Computed values

compound, case, method, result
CH2 on the Si-terminated (112) surface of tetragonal WSi2 bearing 4.8 CH3 species per nm², 1.24 nm² surface supercell, rev-vdW-DF2, minimum bond length from adsorbed-species carbon to surface silicon 1.88 angstrom; minimum bond length from adsorbed-species carbon to surface tungsten 2.45 angstrom; minimum bond length from adsorbed-species hydrogen to surface tungsten 1.97 angstrom; length of the longest C-H bond within the adsorbed species 1.20 angstrom
CH3CNHCH adsorbed on the Co/Si-terminated CoSi2(110) surface, -, rev-vdW-DF2, minimum bond length from adsorbed-species carbon to surface silicon 1.86 angstrom; minimum bond length from adsorbed-species carbon to surface cobalt 2.05 angstrom; minimum bond length from adsorbed-species nitrogen to surface cobalt 2.08 angstrom; length of the longest C-H bond within the adsorbed species 1.10 angstrom; intra-adsorbate C–N bond length 1.39 angstrom; intra-adsorbate N–H bond length 1.03 angstrom